DFT results

At the r²SCAN level, KCrSe$_{2}$ [R-3m] (at T = 600 K) shows a median free path (heat carriers) of 7.8 nm, a median speed (heat carriers) of 2.2 km/s and a median lifetime (heat carriers) of 3.4 ps.
According to r²SCAN, Zn$_{3}$TeS$_{2}$ [Cc] (at T = 600 K) has a median free path (heat carriers) of 93 nm, a median speed (heat carriers) of 2.4 km/s and a median lifetime (heat carriers) of 38 ps.
According to r²SCAN, Ca$_{7}$SnN$_{6}$ [Ibam] (at T = 300 K) has a median free path (heat carriers) of 19 nm, a median speed (heat carriers) of 3.4 km/s and a median lifetime (heat carriers) of 4.8 ps.
According to r2SCAN+rVV10, SnSe$_{2}$ (tin diselenide) [Fd-3m] (at T = 600 K) has a median free path (heat carriers) of 30 nm, a median speed (heat carriers) of 1.8 km/s and a median lifetime (heat carriers) of 16 ps.
At the r²SCAN level, PdP2O7 [P21/c] (at 300 K) shows a median free path (heat carriers) of 91 nm, a median speed (heat carriers) of 3.5 km/s and a median lifetime (heat carriers) of 21 ps.
At the r2SCAN+U level, Mn$_{3}$Al$_{2}$Si$_{3}$O$_{12}$ [Ia-3d] (at T = 600 K) shows a median free path (heat carriers) of 15 nm, a median speed (heat carriers) of 4.0 km/s and a median lifetime (heat carriers) of 3.2 ps.
According to r2SCAN+rVV10, orthorhombic PdSe2 [Pbca] (at 300 K) has a median free path (heat carriers) of 46 nm, a median speed (heat carriers) of 2.2 km/s and a median lifetime (heat carriers) of 20 ps.
At the r²SCAN level, Co2Si-type distrontium germanide (at T = 600 K) shows a median free path (heat carriers) of 4.9 nm, a median speed (heat carriers) of 1.7 km/s and a median lifetime (heat carriers) of 2.6 ps.
According to r²SCAN, D019 Ti$_{3}$In (at T = 300 K) has a median free path (heat carriers) of 24 nm, a median speed (heat carriers) of 2.7 km/s and a median lifetime (heat carriers) of 8.9 ps.
At the r²SCAN level, BaAl2Sb2O7 [R32] (at 600 K) shows a median free path (heat carriers) of 6.7 nm, a median speed (heat carriers) of 2.1 km/s and a median lifetime (heat carriers) of 3.2 ps.
At the r²SCAN level, ScNbO$_{4}$ (scandium niobate) [C2/m] (at T = 600 K) shows a median free path (heat carriers) of 16 nm, a median speed (heat carriers) of 3.5 km/s and a median lifetime (heat carriers) of 3.5 ps.
According to r²SCAN, Sr2LaBiO6 [P21/c] (at 300 K) has a median free path (heat carriers) of 26 nm, a median speed (heat carriers) of 2.6 km/s and a median lifetime (heat carriers) of 6.9 ps.
According to r2SCAN+U, LiCoPO4 [C2/c] (at 600 K) has a median free path (heat carriers) of 10 nm, a median speed (heat carriers) of 3.6 km/s and a median lifetime (heat carriers) of 2.6 ps.
According to r²SCAN, La$_{2}$Si$_{3}$O$_{9}$ [P6$_{3}$/m] (at T = 600 K) has a median free path (heat carriers) of 4.6 nm, a median speed (heat carriers) of 2.2 km/s and a median lifetime (heat carriers) of 2.3 ps.
According to r2SCAN+U, BiMnWO$_{6}$ [Cc] (at T = 600 K) has a median free path (heat carriers) of 5.1 nm, a median speed (heat carriers) of 1.9 km/s and a median lifetime (heat carriers) of 2.6 ps.
According to r²SCAN, MgS (magnesium sulfide) [R3m] (at T = 600 K) has a median free path (heat carriers) of 27 nm, a median speed (heat carriers) of 3.3 km/s and a median lifetime (heat carriers) of 7.2 ps.
According to r²SCAN, AgAlSeS [I2$_{1}$2$_{1}$2$_{1}$] (at T = 300 K) has a median free path (heat carriers) of 4.1 nm, a median speed (heat carriers) of 1.3 km/s and a median lifetime (heat carriers) of 3.5 ps.
At the r2SCAN+rVV10 level, Sr$_{2}$CaBi$_{2}$ [P-3m1] (at T = 300 K) shows a median free path (heat carriers) of 19 nm, a median speed (heat carriers) of 1.7 km/s and a median lifetime (heat carriers) of 9.9 ps.
At the r2SCAN+rVV10 level, LaY$_{2}$ScSe$_{6}$ [R3] (at T = 300 K) shows a median free path (heat carriers) of 46 nm, a median speed (heat carriers) of 1.9 km/s and a median lifetime (heat carriers) of 19 ps.
At the r²SCAN level, Al$_{2}$S$_{3}$ (aluminium sulfide) [R-3c] (at T = 300 K) shows a median free path (heat carriers) of 23 nm, a median speed (heat carriers) of 4.0 km/s and a median lifetime (heat carriers) of 5.0 ps.
At the r²SCAN level, Fe$_{3}$Al$_{2}$Si$_{3}$ [P-1] (at T = 600 K) shows a median free path (heat carriers) of 20 nm, a median speed (heat carriers) of 4.6 km/s and a median lifetime (heat carriers) of 4.1 ps.
At the r2SCAN+rVV10 level, In$_{3}$AsSe$_{3}$ [Cm] (at T = 300 K) shows a median free path (heat carriers) of 23 nm, a median speed (heat carriers) of 1.4 km/s and a median lifetime (heat carriers) of 18 ps.
At the r2SCAN+rVV10 level, SnSeS [C2/m] (at T = 300 K) shows a median free path (heat carriers) of 54 nm, a median speed (heat carriers) of 2.6 km/s and a median lifetime (heat carriers) of 20 ps.
According to r²SCAN, HfTiSnO$_{6}$ [P4$_{2}$nm] (at T = 600 K) has a median free path (heat carriers) of 13 nm, a median speed (heat carriers) of 3.4 km/s and a median lifetime (heat carriers) of 3.4 ps.
At the r2SCAN+U level, VO$_{2}$ (vanadium dioxide) [I4/m] (at T = 600 K) shows a median free path (heat carriers) of 27 nm, a median speed (heat carriers) of 4.1 km/s and a median lifetime (heat carriers) of 5.5 ps.
According to r2SCAN+U, CrAsO$_{4}$ (chromium arsenate) [Pnma] (at T = 300 K) has a median free path (heat carriers) of 73 nm, a median speed (heat carriers) of 3.6 km/s and a median lifetime (heat carriers) of 17 ps.
According to r2SCAN+rVV10, CrP$_{2}$Se$_{6}$ [R3] (at T = 600 K) has a median free path (heat carriers) of 21 nm, a median speed (heat carriers) of 1.9 km/s and a median lifetime (heat carriers) of 9.0 ps.
According to r2SCAN+rVV10, Ca$_{2}$AsI [R-3m] (at T = 300 K) has a median free path (heat carriers) of 11 nm, a median speed (heat carriers) of 1.9 km/s and a median lifetime (heat carriers) of 6.5 ps.
According to r²SCAN, NiCN$_{2}$ (nickel carbodiimide) [P6$_{3}$/mmc] (at T = 600 K) has a median free path (heat carriers) of 11 nm, a median speed (heat carriers) of 3.6 km/s and a median lifetime (heat carriers) of 2.4 ps.
At the r²SCAN level, ZnO [F-43m] (at 300 K) shows a median free path (heat carriers) of 120 nm, a median speed (heat carriers) of 3.0 km/s and a median lifetime (heat carriers) of 36 ps.
According to r²SCAN, PdAs$_{2}$ (palladium diarsenide) [C2/c] (at T = 300 K) has a median free path (heat carriers) of 130 nm, a median speed (heat carriers) of 2.4 km/s and a median lifetime (heat carriers) of 49 ps.
According to r²SCAN, SrRuO$_{3}$ (SRO) [C2/m] (at T = 300 K) has a median free path (heat carriers) of 36 nm, a median speed (heat carriers) of 3.3 km/s and a median lifetime (heat carriers) of 10 ps.